DFT results

Compound & Space group & System & expt. & Theory & Remark & Result \\
\hline
Ti3VS3Se5 & P3m1 & keeping the Mo3VS3Se5 lattice & - & r²SCAN+D3(BJ) & - & net spin moment 0.1 μB per atom \\
La3LuBiSb3 & Amm2 & biaxially strained by +1.5% in the (001) plane & - & DFT (r2SCAN) & - & lattice parameter a 4.648 Å; cell length b 13.14 Å; unit-cell parameter c 9.049 Å; calculated density 7.006 g cm⁻³; avg. NN distance rNN 3.210 Å; minimum first-shell coordination distance d_min of Bi 3.190 Å \\
Zr4ZnC2Bi & P-6m2 & - & - & vdW-DF-cx & - & atomic volume 18 Å³ per atom \\
ordered MgIn0.75Ga0.25 & P4/mmm & - & - & DFT (r2SCAN) & - & density of states within about 0.2 eV of the Fermi energy 0.335 states/eV per atom \\
TaTi3Si4C8 & R3m & under 8 GPa pressure & - & AM05 & - & density of states within about 0.4 eV of the Fermi energy 0.175 states/eV per atom \\
K3MoS4 & I-43m & - & - & LAK & doubtful: it includes the strain energy of another functional's geometry & heat of formation -1.2 eV atom⁻¹ \\
Ba2Ag4CuGe3 & P-4m2 & biaxially strained by +1.5% in the (001) plane & - & SCAN & - & atomic volume 23 Å³ per atom \\
Ca2ScIn9 & I4/mmm & - & - & SevenNet-l3i5 (machine-learned potential) & - & Voigt–Reuss–Hill shear modulus 10.78 GPa; VRH Young's modulus 29.65 GPa; elastic constant C11 54.89 GPa; elastic constant C12 30.65 GPa; elastic constant C13 33.87 GPa; elastic constant C33 51.69 GPa \\
C6H6Br2N2O & P-1 & - & - & r²SCAN+D3(BJ)-ATM & - & computed band gap Eg 2.9 eV \\
ordered Ga0.5In0.5P0.5As0.5 & Pmm2 & - & - & DFT (PBEsol) & - & atomic volume 24 Å³ per atom \\
CdBi2S4 & R-3m & - & - & DFT (LDA) & - & elastic constant C13 44.30 GPa; elastic constant C33 73.49 GPa; elastic constant C44 39.24 GPa; Poisson's ratio (Voigt–Reuss–Hill average) 0.282 \\
Nb11Ta & Cmmm & - & - & DFT (PBEsol) & - & K0 184 GPa \\
C10H12N2O8S2 & P-1 & under 1.5 GPa pressure & - & r²SCAN+rVV10 & doubtful: the cell isn't fully relaxed & computed band gap Eg 3.9 eV \\
Sr2UZnO6 & Fm-3m & - & - & PBEsol+U & without LO-TO splitting & highest phonon wavenumber at q = 0 (without LO–TO splitting) 798 cm-1 \\
TaMoN2 & P-6m2 & - & - & TM & - & atomic volume 10 Å³ per atom \\
tin monocarbide (SnC) & P63mc & - & - & DFT (r2SCAN) & - & computed band gap Eg 1.1 eV \\
antifluorite dilithium sulfide & - & - & bulk modulus = 52 GPa & optB88-vdW & - & K0 42 GPa \\
RhCo7 & Fm-3m & ε_biax = +4.5% in the (001) plane, all other strains zero & - & DFT (PBEsol) & - & net spin moment 1.6 μB per atom \\
InAl5P2As4 & P3m1 & - & - & PET-OMAD-S (machine-learned potential) & - & elastic constant C44 30.06 GPa; Poisson's ratio (Voigt–Reuss–Hill average) 0.285; Vickers hardness (empirical model) 5.233 GPa; longitudinal wave velocity of the polycrystalline aggregate 5.583 km/s; isotropic aggregate VS 3.059 km/s; Debye characteristic temperature from elastic data 357.9 K \\
BaAl2ZrO6 & P4/mmm & under 10 GPa pressure & - & HSE06@PBE & - & computed Eg (direct) 4.099 eV \\
GeS2 & P42/nmc & at 4 GPa & - & PBEsol+D3(BJ) & doubtful: the k-points may have missed a band edge, or a crossing of bands & effective mass of electrons 0.25 mₑ \\
CrPdNi6 & P4/mmm & - & - & DFT (r2SCAN) & doubtful: it includes the strain energy of another functional's geometry & heat of formation 0.1 eV atom⁻¹ \\
Ba2SnBi5 & I4mm & - & - & PET-OMat-S (machine-learned potential) & - & elastic constant C44 12.30 GPa; Poisson's ratio (Voigt–Reuss–Hill average) 0.423; longitudinal wave velocity of the polycrystalline aggregate 1.998 km/s; isotropic aggregate VS 0.728 km/s; Debye characteristic temperature from elastic data 74.94 K \\
Al4N2PAs & Pmm2 & - & - & rev-vdW-DF2 & - & atomic volume 20 Å³ per atom \\
LaPdGaSi & Cmcm & - & - & hybrid DFT (HSE06) & - & lowest optical-branch frequency at the BZ center (negative for an imaginary mode) 72.49 cm-1 \\
RuTiTaO6 & P42nm & -0.5% biaxial strain in the (001) plane & - & PBEsol+DMFT & - & largest paramagnetic-state d-shell local moment at long times 0.912 μB; largest instantaneous d-shell magnetic moment 1.416 μB \\
Rb3MnO4 & I-42m & - & - & TPSS & - & net spin moment 0.2 μB per atom \\
NbCu3 & I4/mmm & on the lattice of NbPd3 & - & DFT (r2SCAN) & - & density of states within about 0.2 eV of the Fermi energy 0.876 states/eV per atom; Fermi-surface average of vF 2.852 10⁵ m/s \\
AuBiCo6In4 & P3m1 & - & - & vdW-DF2 & - & net spin moment 0.5 μB per atom \\
La4NiO8 & Cmmm & +4.5% shear strain between [010] and [001] & - & DFT (r2SCAN) & - & strain-induced change in total energy 1.161 meV per atom; shearing stress (τ) 3.127 GPa \\
NbW3Mo & Fmm2 & under 8 GPa pressure & - & MS-PBEl & - & density of states within about 0.2 eV of the Fermi energy 0.430 states/eV per atom \\
ordered Sn1.5GeSi0.5N4 & R3m & - & - & hybrid DFT (HSE06) & - & computed Eg (direct) 2.055 eV; hole effective mass mh* harmonically averaged over directions 0.647 mₑ \\